Calculated properties

Crystal  Space group  Functional  Lowest direct quasiparticle bandgap at the QSGW level [eV]
rhombohedral BO3Rh  R-3c, No. 167  QSGW  4.09